Computed values

Q: What does transition-state theory on r2SCAN-D4//PBE0-D3(BJ) give for the gas-phase reaction MoI4 + H2 → MoHI3 + HI (remark: not checked against measurements; the saddle lies below the separated products; oxidative addition wasn't searched)?
A: The log10 of the rate per molecule in s⁻¹ under 100 Pa of the co-reactant (200 °C) is -9.0, the log10 of the rate per molecule in s⁻¹ under 100 Pa of the co-reactant (300 °C) is -6.6 and the log10 of the rate per molecule in s⁻¹ under 100 Pa of the co-reactant (400 °C) is -4.8.

Q: What does LAK on r2SCAN geometries give for an O atom (bonded to 3 In and 1 Zn; 2.78 Å from the defect) at an O vacancy holding one H (charge -1; as H on metal; the missing O was bonded to 3 In; nearest metals In at 1.9 Å, In at 2.0 Å, In at 2.2 Å, Zn at 3.0 Å and In at 3.1 Å) in amorphous form of InGaZnO$_{4}$ (remark: such values missed their lab check; a learned potential made the glass; it may ionize in a larger cell; metals trap two of the electrons, and in HSE06 such forms are almost never as stable as charge +1; the sign means little, as η is near 1)?
A: The quadrupole coupling C_Q of ¹⁷O is 1.69 MHz.

Q: What does HSE06 give for $\mathrm{Mo_{i}}$ in baddeleyite-type HfO$_{2}$ (charge +2, spin 1, about Ci symmetry, nucleus: Hf with 7 O at 2.03 to 2.25 Å, 3.3 Å from the atom with the most spin, mean of 2 alike) (remark: hardly checked against measurements for such a metal; the ground state is unsure; the isotropic part lacks core polarization)?
A: The isotropic ¹⁷⁷Hf hyperfine coupling a is 2.11 MHz and the axial ¹⁷⁷Hf hyperfine coupling b (A∥ = a + 2b) is 0.11 MHz.

Q: What does r2SCAN give for B on C's site at the threading edge (a-type) dislocation in SiC (space group P63mc) (4H polytype, Burgers vector 1/3⟨11-20⟩, line along [0001], glide plane (1-100), lowest core structure found, one defect per 10.1 Å of line) (remark: this method missed its lab check in Si; may not be converged with the cell's size; a better reconstructed core would probably bind less)?
A: The binding energy to the dislocation (positive if they attract, Fermi level 0.69 eV above the valence band) is 4.01 eV and the binding energy to the dislocation (positive if they attract, Fermi level 1.38 eV above the valence band) is 3.06 eV.

Q: What does LC-ωPBE-D3(BJ)/SMD//B3LYP-D4 give for the Si-O bond-breaking step in wet etching of a silylated oxide or low-k film by aqueous OH⁻ (cluster model Si(CH$_{3}$)$_{3}$-OSi(OH)$_{3}$) (explicit solvation by 3 further H2O, 1 mol dm⁻³ etchant, by an associative mechanism) (remark: this method missed its lab check)?
A: The Gibbs energy of the reactant complex relative to the separated reactants (25 °C) is -4.8 kJ/mol, the Gibbs energy of the first transition state relative to the separated reactants (Si-O forms, 25 °C) is 79.5 kJ/mol, the Gibbs energy of the intermediate relative to the separated reactants (adduct, 25 °C) is 70.3 kJ/mol, the Gibbs energy of the second transition state relative to the separated reactants (Si-O breaks, 25 °C) is 78.4 kJ/mol and the Gibbs energy of the product complex relative to the separated reactants (25 °C) is 8.8 kJ/mol.

Q: What does ωB97M-V//r2SCAN+rVV10 give for the reaction O-SiPh(OMe)2* + H2O → O-SiPh(OH)(OMe)* + MeOH (co-reactant's ligand exchange; following O-H* + SiPh(OMe)3 → O-SiPh(OMe)2* + MeOH; the grafted Si is bonded to one O of the surface) on amorphous SiO$_{2}$ with a surface OH concentration of 4.1 per nm² (1.45 nm² simulation cell) (remark: not checked against measurements; one patch of a glass that a learned potential made)?
A: The adsorption energy before reaction (negative if bound) is -0.58 eV, the reaction energy (from the separated reactants to the separated products) is 0.17 eV, the reaction energy (from the separated reactants to the separated products, at the best site found) is 0.09 eV, the reaction energy (from the separated reactants to the adsorbed products, before desorption) is -0.17 eV and the desorption energy of the gaseous product is 0.34 eV.

Q: What does PBE0-D3(BJ) give for the gas-phase reaction Zr(NHtBu)4 → Zr(NH2)(NHtBu)3 + Me2C=CH2?
A: The magnitude of the transition state's imaginary frequency is 1065 cm-1, the C-H distance in the transition state (breaking bond) is 1.662 Å, the N-C distance in the transition state (breaking bond) is 1.557 Å and the N-H distance in the transition state (forming bond) is 1.153 Å.

Task: estimate the PBE0-D3(BJ)//ωB97X-D3(BJ) result for the gas-phase dissociative electron attachment e⁻ + WF3 → WF2 + F⁻ (remark: not checked against measurements; a ground state's spin is unsure).
Answer: thermochemical threshold energy at 0 K 2.20 eV

Q: What does r2SCAN give for an O atom (bonded to 2 Ga and 1 Zn; 3.04 Å from the defect) at interstitial H (charge -1; as H on metal; nearest metals Ga at 1.6 Å, Zn at 1.8 Å, Ga at 2.9 Å, Ga at 3.2 Å and Zn at 3.2 Å) in amorphous oxide of Ga and Zn in the atomic ratio 2:1 (remark: not checked against measurements; a learned potential made the glass; usually not the lowest form at this charge; includes a lasting rearrangement of the glass; without the cell's charged background, about 0.2 eV higher per unit of positive charge; with the core hole its sign may differ)?
A: The initial-state O 1s binding-energy shift (relative to its element's mean in the defect-free film) is -0.12 eV and the initial-state O 1s binding-energy shift (relative to the same atom without the defect) is 0.30 eV.

Task: estimate the ωB97M-V/SMD//B3LYP-D4 with no outer waters result for the displacement of 2 H$_{2}$O from [Zn(H$_{2}$O)$_{6}$]²⁺(aq) by C$_{2}$H$_{4}$NO$_{2}$⁻(aq) to form [Zn(C$_{2}$H$_{4}$NO$_{2}$)(H$_{2}$O)$_{4}$]⁺(aq) (ligand, in any protonation state: acetohydroxamate) (remark: this method missed its lab check; the method's mean absolute error on like measurements is 8.1 log units).
Answer: log10 of the binding constant at 25 °C 16.4 and standard Gibbs energy of reaction at 25 °C -93.9 kJ/mol

Q: What does HSE06 give for $\mathrm{W_{Ca}}$ in CaF$_{2}$ (space group Fm-3m, No. 225) (remark: spin-orbit coupling matters here, and is left out; less sure for a partly filled d or f shell; the host's gap may be too narrow)?
A: The transition level above valence band (+3/+2) is 3.26 eV, the transition level below conduction band (+3/+2) is 6.18 eV, the transition level above valence band (+2/+1) is 5.77 eV, the transition level below conduction band (+2/+1) is 3.68 eV, the transition level above valence band (+1/0) is 7.87 eV and the transition level below conduction band (+1/0) is 1.58 eV.

Task: estimate the TASK on r2SCAN geometries result for ZnO (P63mc) with Nb on 6.25% of the Zn sites (2.6×10²¹ cm⁻³) (periodic array of neutral dopants, at the undoped r2SCAN lattice, no spin-orbit coupling) (remark: not checked against measurements).
Answer: calculated band gap of the undoped host 2.068 eV